Simulation summary

hybrid DFT (HSE06) predicts that HgBiO2I (P2_1/m) has an energy of formation of -0.73 eV/atom. optB86b-vdW gives PHI2 (P-1) an energy of formation of -0.05 eV/atom. r2SCAN+U predicts that the lithium iron fluoride Li3FeF6 (P-31c) has an energy of formation of -2.94 eV/atom. DFT (r2SCAN) gives NaMgCd3P3 (P21/m) an energy of formation of -0.41 eV/atom. r2SCAN+U+rVV10 predicts that Fe2OBr4 (C2/m) has an energy of formation of -0.78 eV/atom. DFT (r2SCAN) gives intermetallic TiRe (Pm-3m) an energy of formation of -0.43 eV/atom. DFT (r2SCAN) gives intermetallic Lu2Pt2Pb (P4/mbm) an energy of formation of -1.11 eV/atom. r2SCAN+rVV10 predicts that intermetallic KZnBi (P4/nmm) has an energy of formation of -0.34 eV/atom. DFT (PBE) gives the sodium cobalt hydride Na5Co3H12 (Im-3m) an energy of formation of -0.10 eV/atom. DFT (PBE) predicts that PbNiSe2O6 (Cmc2_1) has an energy of formation of -0.88 eV/atom. r2SCAN+U gives the iron fluoride FeF3 (C2) an energy of formation of -2.51 eV/atom. In the lab, FeF3 (R-3c) shows a formation enthalpy of -1042 kJ/mol (298 K). DFT (r2SCAN) predicts that Ca4Mn2As2Te3 (P-3m1) has an energy of formation of -1.45 eV/atom.